Simulation summary

Formula, Symmetry, Case, Functional, Computed band gap [eV]
W3Cr(110) surface, Fm-3m, 6.5 Å film, vdW-DF-cx, 0.00
Ta2W3CrN6, C2/m, -, DFT (PBEsol), 0.00
NbGa, I41/amd, -, TM, 0.00
Sc2TaNbO8, I-4, -, AK13, 3.72
In3Al2N2P3(010) surface, Imm2, 7.7 Å film, hybrid DFT (HSE06), 1.11
YbNi2As2, Fmmm, -, HISS, 0.00
Zr3NbTe8, R-3m, "two-dimensional (2D) nanosheet, 2 layers", rVV10, 0.00
Cs3KRb2S6, Imm2, -, optB88-vdW, 1.63
ordered Sr2.5Ca0.5Zn2(110) surface, P4/mmm, 5.4 Å film, r2SCAN+D3(BJ)-ATM, 0.00
Zr4MoGe3, I4/mcm, -, DFT (PBEsol), 0.00
Sc2ZrAl5(100) surface, I4/mmm, 10.2 Å film, hybrid DFT (HSE06), 0.00
EuZn2Sn2(100) surface, P4/nmm, 6.8 Å film, HISS, 0.00
BaGeAs(11-20) surface, P-6m2, 9.2 Å film, DFT-LDA, 0.00
Hg6S5Se, Cm, -, B3LYP, 0.31
MnFe2Co, P-6m2, "(11-20) surface, 4.9 Å film", hybrid DFT (HSE06), 0.00
MgScCu2Ga2(11-20) surface, P-3m1, 4.2 Å film, HISS+SOC, 0.00